Calculated properties

When hafnium on the aluminum site near the interface of a-HfO2 on a-Al2O3 (1.1 Å from interface 1 in a-Al2O3, coordinated by 5 O) is calculated with TASK (remark: one site in one model; shallow levels aren't counted), the q(E_F = E_VBM), a-HfO2 is 1 e and the q at E_F = E_CBM of amorphous HfO2 is -1 e.

When Mg on Hf's site near the interface of amorphous HfO2 on amorphous SiO2 (0.2 Å into the amorphous SiO2 from interface 2, at a site bonded to 7 O) is calculated with HISS (remark: one site in one model; shallow levels aren't counted; includes a wider rearrangement of the stack), the q(E_F = E_VBM), a-HfO2 is 0.00 e and the q at E_F = E_CBM of amorphous HfO2 is -2 e.